Calculated properties

formula & space group & method & anisotropy constant K in LDA [MJ/m³] & anisotropy energy per magnetic atom in LDA [meV] & orbital contribution to the moment of the most strongly magnetic atom in the local density approximation [Bohr magnetons] \\
\hline
manganese tungsten fluoride Mn2WF7 & C2/m & LDA with spin-orbit coupling in second variation & 4.48 & 1.448 & 0.014 \\